DFT results

We ran HSE06 hybrid DFT on Ir_Al in AlN (charge +1, spin 1/2, about C1 symmetry, nucleus: N with 3 Al at 1.87 to 1.92 Å and 1 Ir at 1.97 Å, 1.97 Å from the atom with the most spin) and found that its ¹⁴N Fermi contact hyperfine constant is 10.0 MHz, its ¹⁴N dipolar HFCC A_dip (A∥ = A_iso + 2A_dip) is 6.54 MHz, its net spin within the atom's Voronoi cell is 0.116 electrons, its spin-up minus spin-down s occupation in the atom's PAW sphere is 0.004 electrons and its p-projected spin magnetization within the atom's PAW sphere is 0.066 electrons.
We ran HSE06 hybrid DFT on the F_O-O_N complex in sinoite (Si2N2O) (charge +1, spin 1/2, about C1 symmetry, nucleus: N with 3 Si at 1.70 to 1.74 Å, 3.16 Å from the atom with the most spin) (remark: this charge is never the stable one) and found that its ¹⁴N Fermi contact hyperfine constant is 2.02 MHz, its ¹⁴N dipolar HFCC A_dip (A∥ = A_iso + 2A_dip) is 0.41 MHz, its ¹⁴N nuclear quadrupole coupling constant is -2.42 MHz, its η is 0.07, its net spin within the atom's Voronoi cell is 0.011 electrons and its spin-up minus spin-down s occupation in the atom's PAW sphere is 0.001 electrons.
We ran r²SCAN on HSE06 geometries on the F_O-N_O complex in polar orthorhombic HfO2 (Pca21, no. 29) (charge +1, spin 1/2, on the O site with 3 Hf at a mean 2.10 Å and the O site with 3 Hf at a mean 2.10 Å, about C1 symmetry, nucleus: N with 3 Hf at 2.10 to 2.20 Å, part of the defect and with the most spin) (remark: the electron may be partly the host's own; in a test radical the isotropic part was over 25% off the all-electron value) and found that its ¹⁴N Fermi contact hyperfine constant is 44.2 MHz and its ¹⁴N dipolar HFCC A_dip (A∥ = A_iso + 2A_dip) is 37.3 MHz.
We ran HSE06 hybrid DFT on the Mg_B-Mg_B complex in h-BN (P63/mmc, no. 194) (at the measured lattice, charge -1, spin 1/2, about C1 symmetry, nucleus: N with 2 B at 1.40 to 1.41 Å and 1 Mg at 1.97 Å, 2.66 Å from the atom with the most spin) (remark: this charge is never the stable one) and found that its ¹⁴N Fermi contact hyperfine constant is 17.0 MHz, its ¹⁴N dipolar HFCC A_dip (A∥ = A_iso + 2A_dip) is 4.02 MHz, its ¹⁴N nuclear quadrupole coupling constant is -2.36 MHz, its η is 0.43, its net spin within the atom's Voronoi cell is 0.071 electrons and its spin-up minus spin-down s occupation in the atom's PAW sphere is 0.007 electrons.